Task: estimate the HSE result for the indium aluminum antimonide InAlSb2 [R3m] (-1% biaxial strain in the (0001) plane).
Answer: theoretical band gap 1.0 eV

Q: What does PBEsol+D3(BJ) give for the calcium zinc oxide CaZn2O3 [Immm]?
A: The theoretical band gap is 1.2 eV.